compound & space group & theory & elastic stiffness coefficient c$_{13}$ [GPa] & elastic stiffness coefficient c$_{33}$ [GPa] & elastic stiffness coefficient c$_{44}$ [GPa] & Poisson's ratio from the Hill-averaged bulk and shear moduli & aggregate compressional wave velocity V$_P$ [km s⁻¹] & aggregate shear-wave velocity V$_S$ [km s⁻¹] \\
\hline
titanium vanadium carbide (TiVC$_2$) & P4/mmm & DFT-PBEsol & 122.2 & 655.9 & 191.6 & 0.208 & 10.28 & 6.244 \\